Calculated properties

| Formula | System | Theory | Remark | Forward activation barrier starting from the adsorbed reactant [eV] | TS energy relative to separated reactants [eV] | Reverse barrier [eV] |
|---|---|---|---|---|---|---|
| Si3N4(0001) (β phase) covered by NH2 at 6.0 per nm² and NH at 6.0 per nm² | etch step (*N)2(*NH)Si(NH2) + H2O(g) → (*N)(*NH)Si(NH2)(OH) + *NH (H2O breaking the Si-N back bond (to *N)), 1.50 nm² slab cell | r2SCAN+rVV10 | this method missed its lab check on barriers; the saddle may be that of another motion | 2.20 | 1.72 | 0.82 |